La2Pt3Ga (Fmmm) by r2SCAN => nearest neighbours (Pt–Ga) 2.47 Å, nearest neighbours (La–Pt) 3.17 Å
monoclinic Pa2I8Cl (C2/m) by r²SCAN+rVV10 => nearest neighbours (Pa–Cl) 2.69 Å, nearest neighbours (Pa–I) 2.88 Å
TlMnSnBr5 (C2/c) by r²SCAN+U+rVV10 => nearest neighbours (Mn–Br) 2.51 Å, nearest neighbours (Sn–Br) 2.86 Å, nearest neighbours (Tl–Br) 3.20 Å
orthorhombic Ca2Co2GeN (Immm) by r2SCAN => nearest neighbours (Co–N) 1.75 Å, nearest neighbours (Co–Ge) 2.33 Å, nearest neighbours (Ca–N) 2.54 Å
orthorhombic KIn2CrF6 (Pnnm) by r²SCAN+U => nearest neighbours (Cr–F) 1.92 Å, nearest neighbours (In–F) 2.38 Å, nearest neighbours (K–F) 2.65 Å
tetragonal Ti4CrBi2 (I4/mcm) by r2SCAN => nearest neighbours (Ti–Cr) 2.53 Å, nearest neighbours (Ti–Bi) 2.90 Å
monoclinic C21H15BrO (Cc) by r²SCAN+rVV10 => nearest neighbours (C–H) 1.08 Å, nearest neighbours (C–O) 1.23 Å, nearest neighbours (C–C) 1.35 Å, nearest neighbours (C–Br) 1.90 Å
tetragonal YRh2B2 (I4/mmm) by r2SCAN => nearest neighbours (Rh–B) 2.15 Å, nearest neighbours (Y–B) 3.03 Å
Ba7H12At2 (P-6) by r2SCAN => nearest neighbours (Ba–H) 2.56 Å, nearest neighbours (H–At) 3.56 Å
orthorhombic BaPdGa3 (Cmcm) by r2SCAN => nearest neighbours (Pd–Ga) 2.61 Å, nearest neighbours (Ba–Ga) 3.31 Å
tetragonal Cs3Sr2I2Cl5 (I4/mmm) by r²SCAN+rVV10 => nearest neighbours (Sr–Cl) 2.81 Å, nearest neighbours (Sr–I) 3.23 Å, nearest neighbours (Cs–Cl) 3.78 Å
Ba3ZnIn4 (Pmmn) by r2SCAN => nearest neighbours (Zn–In) 2.81 Å, nearest neighbours (Ba–Zn) 3.31 Å
orthorhombic NaTc2O2Cl6 (Immm) by r²SCAN+rVV10 => nearest neighbours (Tc–O) 1.84 Å, nearest neighbours (Tc–Cl) 2.37 Å, nearest neighbours (Na–Cl) 2.96 Å
Rh5IrZn6 (Cmmm) by r2SCAN => nearest neighbours (Rh–Zn) 2.58 Å, nearest neighbours (Ir–Zn) 2.59 Å
orthorhombic ScFe2Al10 (Cmcm) by r2SCAN => nearest neighbours (Fe–Al) 2.46 Å, nearest neighbours (Al–Al) 2.53 Å, nearest neighbours (Sc–Al) 3.00 Å
orthorhombic Li2USe3 (Cmmm) by r2SCAN => nearest neighbours (Li–Se) 2.64 Å, nearest neighbours (U–Se) 2.82 Å
monoclinic Rb3Pr2AcTe6 (C2/m) by r²SCAN+rVV10 => nearest neighbours (Pr–Te) 3.22 Å, nearest neighbours (Ac–Te) 3.32 Å, nearest neighbours (Rb–Te) 3.60 Å
MgMnB4 (P6/mmm) by r2SCAN => nearest neighbours (B–B) 1.75 Å, nearest neighbours (Mn–B) 2.33 Å, nearest neighbours (Mg–B) 2.49 Å
tetragonal Pd2Zn (I4/mmm) by r2SCAN => nearest neighbours (Pd–Zn) 2.59 Å
orthorhombic Zn2Ga5Al2 (Ima2) by r2SCAN => nearest neighbours (Zn–Ga) 2.61 Å, nearest neighbours (Ga–Al) 2.66 Å, nearest neighbours (Ga–Ga) 2.66 Å
orthorhombic ScAlB4 (Cmmm) by r2SCAN => nearest neighbours (B–B) 1.68 Å, nearest neighbours (Al–B) 2.23 Å, nearest neighbours (Sc–B) 2.53 Å
trigonal CaPd(PO4)2 (P-3) by r2SCAN => nearest neighbours (P–O) 1.51 Å, nearest neighbours (Pd–O) 1.98 Å, nearest neighbours (Ca–O) 2.74 Å
BaAg9Zn3 (C2/m) by r2SCAN => nearest neighbours (Ag–Zn) 2.66 Å, nearest neighbours (Zn–Zn) 2.66 Å, nearest neighbours (Ag–Ag) 2.82 Å, nearest neighbours (Ba–Ag) 3.40 Å
trigonal Tl3AcOs2O9 (P-3m1) by r2SCAN => nearest neighbours (Os–O) 1.85 Å, nearest neighbours (Ac–O) 2.47 Å, nearest neighbours (Tl–O) 2.84 Å
monoclinic La2ZnS4 (P2_1/m) by r2SCAN => nearest neighbours (Zn–S) 2.29 Å, nearest neighbours (La–S) 2.83 Å
CaNiPt (Imma) by r2SCAN => nearest neighbours (Ni–Ni) 2.54 Å, nearest neighbours (Ni–Pt) 2.60 Å, nearest neighbours (Ca–Ni) 2.99 Å
orthorhombic La7Pt2S2 (Imm2) by r2SCAN => nearest neighbours (La–Pt) 2.95 Å, nearest neighbours (La–S) 2.98 Å
tetragonal YNi10Si2 (P4/nmm) by r2SCAN => nearest neighbours (Ni–Si) 2.29 Å, nearest neighbours (Ni–Ni) 2.36 Å, nearest neighbours (Y–Ni) 2.87 Å
Ca3Cu4Si4 (Immm) by r2SCAN => nearest neighbours (Cu–Si) 2.34 Å, nearest neighbours (Ca–Cu) 3.09 Å
monoclinic Au4Zn2Sn3 (C2/m) by r2SCAN => nearest neighbours (Au–Zn) 2.60 Å, nearest neighbours (Au–Sn) 2.79 Å
cubic neodymium iridate (Fd-3m) by r2SCAN => nearest neighbours (Ir–O) 2.02 Å, nearest neighbours (Nd–O) 2.25 Å
PdAuSb (I4mm) by r2SCAN => nearest neighbours (Au–Sb) 2.74 Å, nearest neighbours (Pd–Au) 2.84 Å